Tl3AgTe2 (space group #14) by strained cells' stresses (r2SCAN+rVV10) → longitudinal elastic constant supplied to AMSET 43 GPa
Sr3P14 (space group #14) by strained cells' stresses (r2SCAN) → longitudinal elastic constant supplied to AMSET 45 GPa
Cu2CdSiTe2Se2 (space group #5), temperature: 300, bands: hse06, carriers: holes, doping: 19 by strained cells' stresses (r2SCAN) → longitudinal elastic constant supplied to AMSET 93 GPa
Y4Al4O11 (space group #1) by strained cells' stresses (r2SCAN) → longitudinal elastic constant supplied to AMSET 338 GPa